Simulation summary

| formula | system | theory | abs(ν_imag) [cm-1] | Hirshfeld fragment charge (first reactant) [e] | α minus β electron population on the first reactant's atoms |
|---|---|---|---|---|---|
| the transition state of the gas-phase abstraction Pt(CH3)2(CO)2 + O → Pt(CH2)(CH3)(CO)2 + OH | triplet path | ωB97X-D3(BJ) | 1220 | 0.16 | 0.52 |